Simulation summary

Q: What does r²SCAN give for tetragonal Cu₄Hf₃Si₆ (I4/mmm)?
A: The density of states at the Fermi energy including spin-orbit interaction is 0.21 per eV per atom and the cohesive energy E_c including the spin-orbit interaction is 5.19 eV atom⁻¹.

Q: What does r²SCAN give for Au2AgIn (I-4m2)?
A: The density of states at the Fermi energy including spin-orbit interaction is 0.28 per eV per atom.

Task: estimate the r²SCAN result for tetragonal HfScAs₂ (I4₁/amd).
Answer: density of states at the Fermi energy including spin-orbit interaction 0.38 per eV per atom

Task: estimate the r²SCAN result for Nd2AuP3 (Pnma).
Answer: density of states at the Fermi energy including spin-orbit interaction 0.09 per eV per atom

Q: What does r²SCAN give for TiPd2Pt9 (P4/mmm)?
A: The density of states at the Fermi energy including spin-orbit interaction is 1.10 per eV per atom.

Task: estimate the r²SCAN result for TaNi2B2 (I4/mmm).
Answer: density of states at the Fermi energy including spin-orbit interaction 0.42 per eV per atom and cohesive energy E_c including the spin-orbit interaction 6.36 eV atom⁻¹

Q: What does r²SCAN give for Pd2Cu5Au2 (C2/m)?
A: The density of states at the Fermi energy including spin-orbit interaction is 0.30 per eV per atom.

Q: What does r²SCAN give for tetragonal ZnAu₂Sc (P4/mmm)?
A: The density of states at the Fermi energy including spin-orbit interaction is 0.40 per eV per atom.

Task: estimate the r²SCAN result for tetragonal Zn₂Pt₄ZrMg (P4/mmm).
Answer: density of states at the Fermi energy including spin-orbit interaction 0.28 per eV per atom and cohesive energy E_c including the spin-orbit interaction 4.66 eV atom⁻¹

Task: estimate the r²SCAN result for IrPdZn6 (Pmm2).
Answer: density of states at the Fermi energy including spin-orbit interaction 0.30 per eV per atom

Q: What does r2SCAN+rVV10 give for Cs2HgOH (P21/m)?
A: The density of states at the Fermi energy including spin-orbit interaction is 0.54 per eV per atom.

Q: What does r²SCAN give for Nb2CSb MAX phase (P63/mmc)?
A: The density of states at the Fermi energy including spin-orbit interaction is 0.49 per eV per atom.

Q: What does r²SCAN give for hexagonal AuLaGe (P6₃mc)?
A: The density of states at the Fermi energy including spin-orbit interaction is 0.18 per eV per atom.

Task: estimate the r2SCAN+rVV10 result for monoclinic TaCrSe₅ (P2₁/m).
Answer: density of states at the Fermi energy including spin-orbit interaction 0.19 per eV per atom

Task: estimate the r²SCAN result for hexagonal InHgNa (P6̄m2).
Answer: density of states at the Fermi energy including spin-orbit interaction 0.30 per eV per atom

Task: estimate the r2SCAN+rVV10 result for cubic YbLiFr₂I₆ (Fm3̄m).
Answer: density of states at the Fermi energy including spin-orbit interaction 0.73 per eV per atom

Task: estimate the r²SCAN result for tetragonal Zn₃Au₄Ni (P4/mmm).
Answer: density of states at the Fermi energy including spin-orbit interaction 0.36 per eV per atom

Q: What does r²SCAN give for orthorhombic Sn₆Mg₅Y₄ (Cmc2₁)?
A: The density of states at the Fermi energy including spin-orbit interaction is 0.10 per eV per atom.

Q: What does r2SCAN+rVV10 give for tetragonal Y₄CSb₂ (I4/mmm)?
A: The density of states at the Fermi energy including spin-orbit interaction is 0.71 per eV per atom.

Task: estimate the r²SCAN result for orthorhombic Sn₂RhSr₃ (Pnma).
Answer: density of states at the Fermi energy including spin-orbit interaction 0.54 per eV per atom

Task: estimate the r²SCAN result for ZrCo6Sn6 (P6/mmm).
Answer: density of states at the Fermi energy including spin-orbit interaction 0.34 per eV per atom

Task: estimate the r²SCAN result for rhombohedral Cr₂W₃V₂ (R3̄m).
Answer: density of states at the Fermi energy including spin-orbit interaction 0.42 per eV per atom and cohesive energy E_c including the spin-orbit interaction 5.54 eV atom⁻¹

Q: What does r²SCAN give for tetragonal AuRuTa₂ (I4/mmm)?
A: The density of states at the Fermi energy including spin-orbit interaction is 0.68 per eV per atom.

Task: estimate the r²SCAN result for CrB-type PtTh.
Answer: density of states at the Fermi energy including spin-orbit interaction 0.61 per eV per atom